Calculations on the aqueous cleavage of the Si-O bond of SiF3-OSO2OH (a cluster model of SiO2 in sulfuric acid) by HF (3 further explicit waters, etchant at 1 mol/L, associative path) with LC-ωPBE-D3(BJ)/SMD//B3LYP-D4 (remark: this method missed its lab check; no saddle was found, so a constrained structure stands in for it) yield a ΔG(TS2, Si–O cleavage + H transfer) vs. separated reactants at 25 °C of -52.0 kJ mol⁻¹.
With LC-ωPBE-D3(BJ)/SMD//B3LYP-D4, we obtain for the aqueous cleavage of the Si-O bond of SiF3-OB(OH)2 (a cluster model of borosilicate glass) by HF with H3O⁺ (3 further explicit waters, etchant at 1 mol/L, its parts already together, associative path) (remark: this method missed its lab check; a structure keeps a stray imaginary mode) a Gibbs free energy of TS2 (Si–O bond formation with H transfer) relative to the separated reactants at 25 °C of 35.9 kJ mol⁻¹.
With ωB97M-V/SMD//B3LYP-D4, we obtain for the B-O bond-breaking reaction of water with the borosilicate glass model B(OH)F-OSi(OH)3 in aqueous solution (3 additional explicit water molecules, pure water, associative mechanism) (remark: this method missed its lab check; in ωB97M-V/SMD it lies below a neighboring minimum, so is no barrier from that side) a ΔG of TS2 vs. separated reactants (H transfer, 25 °C) of 7.0 kJ mol⁻¹ and a free energy of the H-transfer transition state TS3 relative to the isolated reactants at 25 °C of 19.7 kJ mol⁻¹.
Calculations on the aqueous cleavage of the Si-Si bond of Si(SiH3)2F-SiH3 (a cluster model of silicon) by HF (3 further explicit waters, etchant at 1 mol/L, associative path) with LC-ωPBE-D3(BJ)/SMD//B3LYP-D4 (remark: this method missed its lab check; the vibrations don't confirm a saddle) yield a ΔG‡ measured from the separated reactants at 25 °C (TS2: Si–Si scission and H transfer) of 104.5 kJ mol⁻¹.
With r2SCAN-D4/SMD//B3LYP-D4, we obtain for the aqueous cleavage of the Ge-Si bond of Ge(OSiH3)(SiH3)2-SiH3 (a cluster model of SiGe under its native oxide) by F⁻ (plus 3 explicit H2O, etchant conc. 1 M, proceeding associatively) (remark: this method missed its lab check; in ωB97M-V/SMD it lies below a neighboring minimum, so is no barrier from that side) a Gibbs energy of the second transition state relative to the separated reactants (Ge-O forms and Ge-Si breaks, 25 °C) of 134.9 kJ/mol.
Calculations on the aqueous cleavage of the Sn-O bond of Sn(OH)3-OZn(OH)(H2O)2 (a cluster model of an oxide of In, Ga, Zn or Sn, such as IGZO or ITO) by H3PO4 (pathway with the entering group first bound to the metal, at 1 M etchant with 3 more explicit waters) with ωB97M-V/C-PCM//B3LYP-D4 (remark: this method missed its lab check; in ωB97M-V/SMD it lies below a neighboring minimum, so is no barrier from that side; includes the metal's uptake of water; the metal may hold too few waters; forms with a further bridge, which can be much lower, were left out) yield a ΔG of TS2 vs. separated reactants (H transfer, 25 °C) of -111.1 kJ mol⁻¹.
With ωB97M-V/SMD//B3LYP-D4, we obtain for Ge–H oxidation in Ge(SiH3)2F–H (SiGe model cluster) by HO2⁻(aq) (3 additional explicit water molecules, 1 M etchant, stepwise oxidation) (remark: this method missed its lab check; probably too high, as this functional overestimates saddles with a long O-O bond) a Gibbs energy of the second transition state relative to the separated reactants (Ge-O forms, H-O forms, Ge-H breaks, O-O breaks and H transfer, 25 °C) of 98.3 kJ/mol.
With r2SCAN-D4/SMD//B3LYP-D4, we obtain for water-induced Ge–Cl scission in Ge(OH)3-Cl under aqueous conditions (3 additional explicit water molecules, pure water, associative mechanism) (remark: this method missed its lab check; in ωB97M-V/SMD it lies below a neighboring minimum, so is no barrier from that side) a ΔG of TS2 vs. separated reactants (H transfer, 25 °C) of 1.9 kJ mol⁻¹.
Calculations on the cleavage of the Si–Ge bond by HCl in water for the SiH2(GeH3)-GeH3 cluster model of SiGe (explicit solvation by 3 extra waters, 1 molar etchant in preassociated form, direct channel, not via an adduct) with r2SCAN-D4/SMD//B3LYP-D4 (remark: this method missed its lab check; in ωB97M-V/SMD it lies below a neighboring minimum, so is no barrier from that side) yield a ΔG of TS2 vs. separated reactants (H transfer, 25 °C) of 113.1 kJ mol⁻¹.
Calculations on the aqueous cleavage of the Ge-Ge bond of GeH2(OH)-GeH3 (a cluster model of germanium) by HF (3 further explicit waters, etchant at 1 mol/L, associative path) with ωB97M-V/SMD//B3LYP-D4 (remark: this method missed its lab check; no saddle was found, so a constrained structure stands in for it; in ωB97M-V/SMD it lies below a neighboring minimum, so is no barrier from that side) yield a Gibbs free energy ΔG at 25 °C of the second transition state, in which the Ge–Ge bond breaks, referenced to infinitely separated reactants of 139.7 kJ mol⁻¹.
Calculations on the aqueous cleavage of the Sn-O bond of Sn(CH3)(OH)2-OSn(OH)2CH3 (a cluster model of a tin-oxo resist) by two HF (3 more waters included explicitly, 1 mol dm⁻³ etchant with its components already associated, metal first takes up the new ligand) with LC-ωPBE-D3(BJ)/SMD//B3LYP-D4 (remark: this method missed its lab check; in ωB97M-V/SMD it lies below a neighboring minimum, so is no barrier from that side; includes the metal's uptake of water; the metal may hold too few waters; forms with a further bridge, which can be much lower, were left out) yield a Gibbs free energy of TS2 (2 H transfers) relative to the separated reactants at 25 °C of -32.0 kJ mol⁻¹.
With PBE0-D3(BJ)/SMD//B3LYP-D4, we obtain for aqueous-phase Si–Cl cleavage through HF attack on a SiH(SiH3)2–Cl cluster representing silicon after halogen etching (plus 3 explicit H2O, etchant conc. 1 M, proceeding associatively) (remark: this method missed its lab check; in ωB97M-V/SMD it lies below a neighboring minimum, so is no barrier from that side) a ΔG(TS2, Si–Cl cleavage + H transfer) vs. separated reactants at 25 °C of 4.8 kJ mol⁻¹.